Li3Sc3Ag3Al2Ga (Imm2) was studied in WC (remark: doubtful: it includes the strain energy of another functional's geometry), where its E$_{mix}$ (ref. LiScAgAl and LiScAgGa, both F-43m) equals 0.152 meV per atom.